First-principles data

monoclinic ordered SnS₁.₂₅Se₀.₇₅ (Cm), Cm ordering, 46% unlike pairs by PET-OMAD-S (machine-learned potential) (remark: doubtful: it includes the strain energy of another functional's geometry) → energy per atom referenced to the Cm-ordered phase with 33% unlike pairs -3.763 meV/atom
monoclinic ordered Ga₀.₇₅Al₀.₂₅N (Cm), Cm ordering, 42% unlike pairs by revPBE+D3(BJ) (remark: doubtful: it includes the strain energy of another functional's geometry) → energy per atom referenced to the Cm-ordered phase with 33% unlike pairs -2.843 meV/atom